Compound & Symmetry & Case & Method & CO adsorption energy from a machine learning potential (structure relaxed with that potential, not DFT) [eV] \\
\hline
RhAuSn2 & Pmma & (011) surface & learned potential, on a structure that it relaxed and DFT didn't & -1.42 \\
Ta2Au6Al & C2/m & (001) slab & learned potential, on a structure that it relaxed and DFT didn't & -1.30 \\
Ru3Ga2Al2 & I4/mmm & (001) surface & learned potential, on a structure that it relaxed and DFT didn't & -0.16 \\
PdSiSe3 & P4/m & (110) surface, slab: large & learned potential, on a structure that it relaxed and DFT didn't & -0.21 \\
Zr2IrAu2In & Amm2 & (100) slab & learned potential, on a structure that it relaxed and DFT didn't & -1.04 \\
IrSn2 & Fm-3m & (111) surface & learned potential, on a structure that it relaxed and DFT didn't & -1.12 \\
A15 Mo3Ge & Pm-3n & (100) surface & learned potential, on a structure that it relaxed and DFT didn't & -1.59 \\
RhAuIn3 & P3m1 & (10-10) surface & learned potential, on a structure that it relaxed and DFT didn't & -0.89 \\
Hf8Zr8C12F9 & P-3m1 & (10-10) slab, slab: large & learned potential, on a structure that it relaxed and DFT didn't & -3.43 \\
Mg2Rh2Hg & Cmcm & (010) slab, slab: large & learned potential, on a structure that it relaxed and DFT didn't & -0.49 \\
Rh2PtSn & R-3m & (0001) slab & learned potential, on a structure that it relaxed and DFT didn't & -1.27 \\
ZrIrAu & Cmcm & (001) slab & learned potential, on a structure that it relaxed and DFT didn't & -1.88 \\